Calculated properties

BaAlSnH, film with its surfaces parallel to the (11-20) planes, slab thickness of about 11 Å, indexed in the ordered cell, H atoms nearest the surface replaced with F; HISS; computed band-gap energy 0.91 eV
Co2Pt6Ni (No. 69), (010) face, 5.6 Å thick; r2SCAN; computed band-gap energy 0.00 eV
Hf2Ti2N (No. 65); N12-SX; computed band-gap energy 0.00 eV
ScZr5N6 (C2/m); HISS; computed band-gap energy 0.00 eV
pyrite-type magnesium ditelluride, (110) face, 9.9 Å thick; HSE06@PBE; computed band-gap energy 1.79 eV
Al3BNP3 (No. 8), (010) face, 7.0 Å thick; HSE06; computed band-gap energy 1.93 eV
VNiGa (P63/mmc), (11-20) surface, 8.2 Å film; HSE06; computed band-gap energy 0.00 eV
Zr5Mo (No. 123), (110) face, 4.7 Å thick; r²SCAN+SOC; computed band-gap energy 0.00 eV
lanthanum sulfide (No. 12); HSE06; computed band-gap energy 2.99 eV; vs expt.: La2S3 (phase not stated): band gap = 2.91 eV
Zr4Mn (No. 87); v2-sregTM; computed band-gap energy 0.00 eV
MgAg2SiSSe3 (No. 8), (010) face, 16.2 Å thick; N12-SX; computed band-gap energy 2.36 eV
Ca2Pd2Bi (No. 127), (100) face, 11.6 Å thick; HSE06; computed band-gap energy 0.00 eV